First-principles data

Task: estimate the rev-vdW-DF2 result for the band of the Si-O stretch of OH bonded to Ru and Si (one mode per cell) at the reacting site after the step O-Ru(C5H5)(CO)2* + H2O → O-Ru(OH)(CO)2* + CpH (earlier: RuCpEt(CO)2 binds at O-H and loses Et as C2H6) on hydroxylated α-cristobalite SiO₂(101) (single silanols, 4.9 OH/nm²) (slab model with a cell area of 1.6 nm²) (remark: such values missed their lab check in r2SCAN+rVV10; the product may have lower forms).
Answer: harmonic wavenumber 800 cm-1